First-principles data

| crystal | functional | remark | result |
|---|---|---|---|
| a Σ11(113) grain boundary in Ir with Si for its tight atom | LDA (CP2K, on a learned potential's structure) | - | specific resistance 1.165 fΩ m² |
| arsenic diffusion via Si⁰–Si²⁺–O in Si(110)/SiO2 interface model A (entry 40, d(Si–Si) = 2.33 Å, ∠Si–O–Si = 145°) with charge q = +1 | HSE06 | - | energy change in the hop 1.76 eV; migration barrier 2.54 eV |
| In dopant occupying Si site 4 in plane 3 of an amorphous Ti0.50Si0.50 contact to Si (1 Ti and 4 Si nearest neighbors, sample 9) | r2SCAN (VASP, relaxed, spin orbit: False) | - | segregation energy from the bulk -1.53 eV; shift of the electron barrier 0.348 eV; volume added by the dopant 9.02 Å³ |
| As_Si at the a-Ti0.50Si0.50/Si contact (plane 4, site 1, 4 Si neighbours, sample 11) | r2SCAN | - | volume added by the dopant 2.38 Å³; energy left once the dopant is taken out 0.00086 eV; volume change left once the dopant is taken out, in size 0.16 Å³ |
| O* on the Re monolayer of Re/Ir/Pt(111) with +5% applied strain | PET-MAD (a learned potential) | - | O adsorption energy at 1/4 ML -5.12 eV; O adsorption energy from 1/4 to 1/2 ML -4.93 eV; O adsorption energy from 1/2 to 1 ML -4.03 eV; upright O vibration at 1/4 ML 484 cm⁻¹ |
| Cu Σ11(113) grain boundary with O at interstitial site 2 | PET-MAD (a learned potential) | - | segregation energy per defect -0.346 eV; boundary energy -0.179 J/m²; excess volume 0.780 Å |
| oxygen adsorbed on a Pt bilayer on Al(111) | the mean of r2SCAN and BEEF-vdW | - | O adsorption energy at 1/4 ML -1.15 eV; change in work function at 1/4 ML -0.07 eV; upright O vibration at 1/4 ML 440 cm⁻¹; energy of swapping the top two layers under oxygen 0.00 eV/atom |
| 2-fold supercell of the Σ5(210) GB in Cu containing S at interstitial position 1 | PET-MAD (a learned potential) | - | segregation energy per defect -0.799 eV; boundary energy 0.524 J/m²; excess volume 0.784 Å |
| O on Ir(111) under -2% strain | BEEF-vdW (Quantum ESPRESSO) | - | O adsorption energy at 1/4 ML -1.43 eV; change in work function at 1/4 ML 0.58 eV |
| B migration along O-Si⁴⁺-O in a-SiO2 (model B, around site 1, Si-O-Si angles 117° and 130°) | HSE06 | - | formation energy relative to the atom in crystalline Si 3.02 eV; energy change in the hop -0.161 eV; migration barrier 1.99 eV |
| oxygen on Mo(110), after 1000 L of O2 at 300 K | kinetic Monte Carlo on BEEF-vdW (Quantum ESPRESSO) | - | oxygen coverage 1 ML |
| Ga substituting for Si in atomic plane 2 of the interface between amorphous Ti0.50(Si,Ge)0.50 and Si0.5Ge0.5 (site 2, coordinated by 2 Ge and 2 Si, sample 3) | HSE06 (our DFT code, unrelaxed) | - | segregation energy from the bulk -0.494 eV; shift of the electron barrier 0.326 eV |
| In for Si in plane 3 (site 1, with 2 Ge and 2 Si as neighbours) at a contact of amorphous Ti0.50(Si,Ge)0.50 on Si0.5Ge0.5, wide sample 1 | r2SCAN (VASP, relaxed, k points: 4) | - | segregation energy from the bulk -0.183 eV; shift of the electron barrier 0.207 eV; volume added by the dopant 7.06 Å³ |
| Sb substituting for Si in atomic plane 5 of the interface between amorphous Ti0.33(Si,Ge)0.67 and Si0.5Ge0.5 (site 1, coordinated by 1 Ge and 3 Si, sample 4) | r2SCAN (VASP, relaxed) | - | segregation energy from the bulk -0.159 eV; shift of the electron barrier -0.781 eV; volume added by the dopant 9.18 Å³ |
| Se substituting for Ge in plane 3 (site 3, 2 Ge and 2 Si neighbors) at the a-Ti0.50(Si,Ge)0.50/Si0.5Ge0.5 interface, sample 10 | r2SCAN (VASP, relaxed) | - | segregation energy from the bulk -1.34 eV; shift of the electron barrier -0.505 eV; volume added by the dopant 3.24 Å³ |
| substitutional Ga on Si site 5 (5 Ti and 3 Si neighbors) in the film of the amorphous Ti0.50Si0.50/Si contact (sample 1) | HSE06 + spin-orbit coupling | - | segregation energy from the bulk -1.00 eV; shift of the electron barrier -0.0451 eV |
| a (10-12) grain boundary in Ru with S for its roomy atom | r2SCAN (our DFT code, on a learned potential's structure) | - | specific resistance 0.7169 fΩ m² |
| O on Rh(111) exposed to 1000 L O2 at 250 K | kinetic Monte Carlo on PET-MAD (a learned potential) | - | oxygen coverage 0.73 ML |
| O2 on an Os monolayer on Ni(111) under +7% strain with 3/4 ML of preadsorbed O | the mean of r2SCAN and BEEF-vdW | may be unconverged | work function before O2 arrives 6.26 eV |
| oxygen chemisorbed on a one-atom-thick lead overlayer on the (111) face of actinium | PET-MAD (a learned potential) | - | O adsorption energy at 1/4 ML -7.35 eV; O adsorption energy from 1/4 to 1/2 ML -6.66 eV; O adsorption energy from 1/2 to 1 ML 1.84 eV; upright O vibration at 1/4 ML 301 cm⁻¹ |
| Si hopping along Si³⁺-O-Si³⁺ at a Si(110)/SiO2 interface, model B (across 1: Si-O-Si 123°) | HSE06 | - | formation energy relative to the atom in crystalline Si 4.89 eV; energy change in the hop -0.168 eV; migration barrier 0.501 eV |
| surface oxygen on a monolayer Ru film on Pt(111) after 24 × 10⁻⁶ Torr·s of O2 at 350 K | BEEF-vdW (VASP, hop ceiling: 10) | - | adsorption energy of the last O atoms -2.13 eV; mean O adsorption energy -2.53 eV |
| P hopping along Si³⁺-O-Si⁴⁺ at a Si(001)/SiO2 interface, model B (across 2: Si-O-Si 125°) at -1.2% strain | PET-MAD (a learned potential) | - | formation energy relative to the atom in crystalline Si 4.47 eV; energy change in the hop 0.0229 eV |
| a Σ17(410) grain boundary in Mo, second form, with C in hole 1 and C in hole 2 and O for its tight atom | PET-MAD (a learned potential) | - | segregation energy per defect -2.07 eV; boundary energy -0.355 J/m²; excess volume 0.499 Å |
| S dopant occupying Si site 2 in plane 2 of an amorphous Ti0.50Si0.50 contact to Si (1 Ti and 4 Si nearest neighbors, sample 26) | HSE06 + spin-orbit coupling | - | segregation energy from the bulk -1.73 eV; shift of the electron barrier -0.132 eV |
| Sn dopant occupying Si site 4 in plane 2 of an amorphous Ti0.50Si0.50 contact to Si (1 Ti and 4 Si nearest neighbors, sample 15) | r2SCAN (VASP, relaxed) | - | segregation energy from the bulk -0.217 eV; shift of the electron barrier -0.033 eV; volume added by the dopant 8.93 Å³ |
| SiHCl insertion step at the HOH2Si–NH2 bond | CCSD(T) at the basis limit | - | binding energy of the complex 90.64 kJ/mol; insertion barrier -27.15 kJ/mol; reaction energy -172.15 kJ/mol |
| 3-fold supercell of the Σ5(210) GB in Cu containing C at interstitial position 1 | r2SCAN | - | segregation energy per defect -0.897 eV; excess volume 0.436 Å; specific resistance 0.3554 fΩ m² |
| substitutional Sb on Si site 2 (3 Ti and 2 Si neighbors) in the film of the amorphous Ti0.33Si0.67/Si contact (sample 2) | PET-MAD (a learned potential, unrelaxed) | - | segregation energy from the bulk -0.626 eV |
| In dopant occupying Si site 1 in plane 2 of an amorphous Hf0.50Si0.50 contact to Si (1 Hf and 4 Si nearest neighbors, sample 3) | HSE06 + spin-orbit coupling | - | segregation energy from the bulk -1.38 eV; shift of the electron barrier 0.213 eV |
| a Σ11(113) grain boundary in Co with N in hole 1 | r2SCAN (our DFT code, cutoff ev: 520, lead ang: 28, mesh ang: 36, transmission mesh ang: 160) | - | specific resistance 0.979 fΩ m² |
| BCl insertion step at the H3Si–SiH2Cl bond | CCSD(T) at the basis limit | - | insertion barrier 28.39 kJ/mol; reaction energy -216.64 kJ/mol; singlet-triplet gap of the attacker 247.59 kJ/mol |